KGa3Cl8 (P2/c) by derived from HSE06, and from the study of self-trapping (r2SCAN+rVV10, with the carrier's self-interaction removed), with any spin-orbit correction => calculated energy gap, corrected for any spin-orbit coupling, minus the depth of the self-trapped hole (STH) state measured from the VBM 2.21 eV
ScNi₄As₂ (R3̄m, #166) by DFT-r2SCAN => elastic shear modulus 33 GPa, E 93 GPa
ordered AcTe₀.₅Se₀.₅ (Fd3̄m, #227) by r2SCAN+rVV10 => net magnetization 0.0 μB/atom
Ca₆La₁₄BeSn₇O₄₂ (R3, #146) by DFT-HSE06 => mean atomic volume 14 Å³ per atom
AgCuO2 (C2/m), (10-1) surface by DFT-r2SCAN => surface energy γ 0.2 J/m^2
SnSO₄ (Cmcm, #63) by DFT-HSE06 => calculated E_gap 3.9 eV
pure-silica chabazite (SiO2) (R-3m), (0001) surface, another cut by r2SCAN+rVV10 (remark: may be polar) => surface energy γ 2.0 J/m^2; vs experimental value: SiO2 (amorphous, fused silica): mean surface energy = 0.3 J/m² (approximate, solid-vapour)
Mo₃Sb₆As (I4/mmm, #139) by r2SCAN+rVV10 => crystal density 8.49 g/cm³, energy relative to competing phases 66 meV atom⁻¹, cohesive energy per atom 3.80 eV atom⁻¹, N(EF) 0.84 per eV per atom
Co₂Sn₁₃ (P1̄, #2) by DFT-r2SCAN => crystal density 7.11 g/cm³, energy relative to competing phases 126 meV atom⁻¹, cohesive energy per atom 3.33 eV atom⁻¹, N(EF) 0.35 per eV per atom
KLa₆O₉ (R3̄m, #166) by DFT-r2SCAN => formation energy from the elements -3.4 eV atom⁻¹
(21̄1̄6) PtSnI₆ surface (R3̄, #148) by r2SCAN+rVV10 => surface energy γ 0.3 J/m^2
zincblende FeC by DFT-HSE06 => calculated minimum direct energy gap 0.92 eV